Computed values

With r2SCAN meta-GGA, we obtain for the (1 0 0) surface plane of bismuth orthoborate (BiBO3) (P2_1/c, No. 14) a surface energy γ of 0.24 J/m2.